First-principles data

r2SCAN+D3(BJ) run on double perovskite MgLa₂ZrO₆, (0 1 0) facet, 11.5 Å thin film finished: conduction band minimum below the vacuum level = 1.84 eV
PBEsol run on Sc₄Pd₂Ag (space group R3̄m, rhombohedral), (0001) facet, 7.4 Å thin film finished: surface energy = 1.08 J m⁻²
WC run on TiMo₃ (space group Cmmm, orthorhombic), (0 1 0) facet, 11.2 Å thin film finished: work function φ = 4.61 eV
PBEsol run on TaV₂N (space group C2/m, monoclinic), (0 1 0) facet, 6.5 Å thin film finished: surface energy = 2.57 J m⁻²
rigid-ion Morse (force field) run on MgZn4O5 (space group Immm) finished: atomic volume = 9.1 A^3/atom
MACE-MPA-0 (machine-learned potential) run on Y3Ni2Si2 (space group Immm), (100) surface, 4.0 Å film finished: surface energy = 1.39 J m⁻²
PET-MAD-S 1.6 (machine-learned potential) run on YScGa (space group Pnma, orthorhombic), (0 0 1) facet, 8.2 Å thin film finished: surface energy = 1.30 J m⁻²
PET-OMat-S (machine-learned potential) run on Li2B2S5 (space group Cmcm), Ge substituting for B, 1 in 8 finished: substitution energy E_sub = 1.43 eV
r2SCAN+D3(BJ)-ATM run on MgBeSe₂ (space group Cm, monoclinic), polonium replacing selenium (next to 1 Be), 1 of 24 replaced (remark: doubtful: it includes the strain energy of another functional's geometry) finished: substitution energy E_sub = 2.05 eV
TM run on Nb₂AlC MAX phase, platinum replacing niobium, 1 of 16 replaced finished: near-Fermi-level density of states (DOS, window half-width ≈ 0.4 eV) = 0.393 states/eV per atom
PBEsol run on La2Ru3Co (space group R-3m), neutral O interstitial, 24-atom cell finished: near-Fermi-level density of states (DOS, window half-width ≈ 0.4 eV) = 1.229 states/eV per atom, spin polarization near EF = -10.36 %, net spin magnetization integrated over the cell = 1.232 Bohr magnetons, maximum atom-resolved spin moment = 0.571 Bohr magnetons
PBEsol run on Hf₃VAl₂C₂ (space group P3m1, trigonal) finished: length of lattice vector a = 3.162 Å, c = 13.96 Å